Calculated properties

D022 TaPd3 [I4/mmm] was studied in SCAN, where its net magnetic moment μ equals 0.00 μB/atom. hexagonal VSi$_{2}$ was studied in optB88-vdW, where its net magnetic moment μ equals 0.00 μB/atom. tetragonal RhTi [P4/mmm] was studied in rVV10, where its net magnetic moment μ equals 0.00 μB/atom. D8₈ Mn$_{5}$Si$_{3}$ was studied in PBE0, where its net magnetic moment μ equals 1.99 μB/atom.